First-principles data

Formula; Space group; Functional; Smallest first-neighbour distance of niobium [Å]; Longest Nb bond length in the first coordination shell [Å]
V2TaNbO8; C2/m; PBE; 2.001; 2.017